Computed values

transition-state theory on r²SCAN+rVV10 predicts that the reaction Ru(EtCp)2 → C14H17Ru* + H* (by C-H scission; Ru(EtCp)2 = bis(ethylcyclopentadienyl)ruthenium) at a full inhibitor layer of (dimethylamino)trimethylsilane (bound by SiMe3(NMe2) → SiC5H14N* + ½ H2; 2.0 per nm²) on W (110), bare (surface cell area 1.48 nm², p = 10 Pa) (remark: not checked against measurements; the inhibitors move aside, over an unknown barrier; with estimated vibrations) has an Arrhenius activation energy of the reaction from the adsorbed state at 250 °C of 1.17 eV, a log10(ν / s⁻¹) of the reaction out of the adsorbed state at 250 °C of 12.6, a log10 of the first-order rate constant for reaction of the adsorbed species, in s⁻¹, at 250 °C of 1.4, a log10 of the reverse rate constant in s⁻¹ at 250 °C of -1.6 and a log10 of the fraction of impinging molecules that react at 250 °C of -11.7.